Compound  Space group  Method  Remark  Result
TaBa4P4  P42/nmc  r²SCAN  -  avg. spin mag. moment per Ba (own + induced) 0.20 μ_B; avg. spin mag. moment per Ta (own + induced) 0.14 μ_B
MnGe2  I4/mcm  r²SCAN  With all its spins parallel, the crystal lies 18 meV per spin above this order in r2SCAN, which is far more than in the model. So its spins don't follow the model, and none of these values can be relied on  avg. spin mag. moment per Mn (own + induced) 2.36 μ_B
Al2MnI4Br4  C2/m  r2SCAN+U+rVV10  -  avg. spin mag. moment per Mn (own + induced) 5 μ_B
Cr3V  P4/mmm  r²SCAN  may be wrong, to judge by measurements  avg. spin mag. moment per V (own + induced) 1.6 μ_B